DFT results

Calculations on dissociation of adsorbed cyclo[CH2CH2CH2CHCH] into cyclo[CH2CH2CHCHCH]* and H* on Pt(111) with rev-vdW-DF2 yield a C–H distance in the transition state, breaking bond of 1.49 angstrom, a magnitude of the imaginary frequency at the transition state in the rigid-slab approximation of 791 cm-1, a net Bader charge on the adsorbate in the activated complex of 0.22 e and a zero-point energy contribution to the forward activation barrier of -0.13 eV.
Calculations on the elementary step CH3(ads) → CH2(ads) + H(ads) on CoSi(100) terminated by both Co and Si, at CH3 precoverage of 6.8 nm⁻² (slab area 1.17 × 10⁻¹⁴ cm² per cell) with rev-vdW-DF2 yield a C–H distance in the transition state, breaking bond of 1.79 angstrom, a magnitude of the imaginary frequency at the transition state in the rigid-slab approximation of 408 cm-1, a net Bader charge on the adsorbate in the activated complex of -0.89 e and a zero-point energy contribution to the forward activation barrier of -0.10 eV.
Calculations on the reaction CH3CH2I* → CH2CH2I* + H* on Ru(0001) precovered with 4.9 C2H5 per nm² (1.02 nm² cell) with rev-vdW-DF2 (remark: the layer has a lower arrangement that the search missed; the barrier may be too high, as the path starts above the reactants' lowest state; the search may have missed a lower arrangement of the layer) yield a C–H distance in the transition state, breaking bond of 1.56 angstrom, a magnitude of the imaginary frequency at the transition state in the rigid-slab approximation of 951 cm-1, a net Bader charge on the adsorbate in the activated complex of -0.16 e and a zero-point energy contribution to the forward activation barrier of -0.16 eV.
With rev-vdW-DF2, we obtain for the reaction Ir(MeCp)(cod)* + O* → Ir(cyclo[CCH2CH2CHCHCH2CH2CH])(MeCp)* + OH* on Ir(211) precovered with 7.7 O per nm² (1.82 nm² cell, cod: 1,5-cyclooctadiene) a C–H distance in the transition state, breaking bond of 1.56 angstrom, a length of the forming H-O bond in the transition state of 1.09 angstrom, a magnitude of the imaginary frequency at the transition state in the rigid-slab approximation of 430 cm-1, a net Bader charge on the adsorbate in the activated complex of 0.21 e and a zero-point energy contribution to the forward activation barrier of -0.16 eV.
Calculations on C2H6* → C2H5* + H* on the Si-terminated Mo5Si3(110) surface with rev-vdW-DF2 (remark: the barrier may be too low, as DFT didn't follow the whole path) yield a C–H distance in the transition state, breaking bond of 1.69 angstrom, a magnitude of the imaginary frequency at the transition state in the rigid-slab approximation of 246 cm-1, a net Bader charge on the adsorbate in the activated complex of -0.43 e and a zero-point energy contribution to the forward activation barrier of -0.12 eV.
With rev-vdW-DF2, we obtain for the reaction Rh(C2H4)2(Cp)* + O* → Rh(cyclo[CCHCHCHCH])(C2H4)2* + OH* on Rh(211) precovered with 7.9 O per nm² (1.78 nm² cell) (remark: the layer rearranges into a higher form than its reference, and a lower one may exist) a C–H distance in the transition state, breaking bond of 1.68 angstrom, a length of the forming H-O bond in the transition state of 1.05 angstrom, a magnitude of the imaginary frequency at the transition state in the rigid-slab approximation of 196 cm-1, a net Bader charge on the adsorbate in the activated complex of -0.34 e and a zero-point energy contribution to the forward activation barrier of -0.12 eV.
With rev-vdW-DF2, we obtain for the reaction cyclo[CH2CHCHCHCHCH]* → C6H6* + H* on Al/Ru-terminated RuAl(110) a C–H distance in the transition state, breaking bond of 1.56 angstrom, a magnitude of the imaginary frequency at the transition state in the rigid-slab approximation of 1006 cm-1, a net Bader charge on the adsorbate in the activated complex of -0.80 e and a zero-point energy contribution to the forward activation barrier of -0.18 eV.
Calculations on the reaction CH3C(CH2)N* → CH3C(CH)N* + H* on Al/Cu-terminated θ-CuAl2(101) with rev-vdW-DF2 (remark: the surface itself rearranges) yield a C–H distance in the transition state, breaking bond of 1.51 angstrom, a magnitude of the imaginary frequency at the transition state in the rigid-slab approximation of 1094 cm-1, a net Bader charge on the adsorbate in the activated complex of -2.55 e and a zero-point energy contribution to the forward activation barrier of -0.16 eV.
With rev-vdW-DF2, we obtain for the elementary step CH3CCHCCH2* → CH2CCHCCH2* + H* on the Al/Cu-terminated η2-CuAl(001) surface, with cell axes ordered b < c < a a C–H distance in the transition state, breaking bond of 1.69 angstrom, a magnitude of the imaginary frequency at the transition state in the rigid-slab approximation of 952 cm-1, a net Bader charge on the adsorbate in the activated complex of -2.60 e and a zero-point energy contribution to the forward activation barrier of -0.20 eV.
Calculations on the reaction CHCHCHC* → CCHCHC* + H* on Al-terminated Ni2Al3(10-11) with rev-vdW-DF2 yield a C–H distance in the transition state, breaking bond of 1.67 angstrom, a magnitude of the imaginary frequency at the transition state in the rigid-slab approximation of 1134 cm-1, a net Bader charge on the adsorbate in the activated complex of -4.05 e and a zero-point energy contribution to the forward activation barrier of -0.19 eV.
Calculations on the reaction Zr(CH3O)(MeCp)2(CH3)* → Zr(CH3O)(MeCp)2(CH2)* + H* on Al-terminated D023-ZrAl3(110) with rev-vdW-DF2 yield a C–H distance in the transition state, breaking bond of 1.53 angstrom, a magnitude of the imaginary frequency at the transition state in the rigid-slab approximation of 1155 cm-1, a net Bader charge on the adsorbate in the activated complex of -1.19 e and a zero-point energy contribution to the forward activation barrier of -0.15 eV.
With rev-vdW-DF2, we obtain for the surface reaction CH3C_ads → CH2C_ads + H_ads on HfN(100), Hf/N termination a C–H distance in the transition state, breaking bond of 1.67 angstrom, a magnitude of the imaginary frequency at the transition state in the rigid-slab approximation of 707 cm-1, a net Bader charge on the adsorbate in the activated complex of -0.74 e and a zero-point energy contribution to the forward activation barrier of -0.11 eV.